First-principles data

| compound | symmetry | system | theory | remark | substitution energy [eV] |
|---|---|---|---|---|---|
| pyrochlore La2Zr2O7 | - | titanium substitutional on lanthanum, 1/8 substitution | PBEsol | - | 3.1 |
| Mg3Sc2Au2Zn | P-4m2 | mercury substitutional on zinc, 1/4 substitution | r2SCAN+rVV10 | - | -0.2 |
| Mo3Rh5 | Amm2 | tantalum substitutional on molybdenum (site 3 of 3), 1/12 substitution | r2SCAN+rVV10 | - | -0.9 |
| BaSi2 | R-3m | lanthanum substitutional on barium, 1/8 substitution | BLYP | doubtful: it includes the strain energy of another functional's geometry | 0.0 |
| Ta2MoN3 | P-6m2 | phosphorus substitutional on nitrogen (next to 6 Ta), 1/12 substitution | mBEEF | doubtful: it includes the strain energy of another functional's geometry | 3.0 |
| HfPd2In | P4/mmm | lead substitutional on indium, +1.6% biaxial strain in the (001) plane (indexed on the ordered cell), 1 in 8 | r²SCAN | - | 0.5 |
| Hf4PdGa | P4/mcc | Au substituting for Pd, 1 in 4 | r2SCAN+D3(BJ)-ATM | - | 0.3 |
| TaW3S5Se3 | P3m1 | molybdenum substitutional on tungsten (site 1 of 3), 1/9 substitution | MACE-MPA-0 (machine-learned potential) | doubtful: it includes the strain energy of another functional's geometry | -0.2 |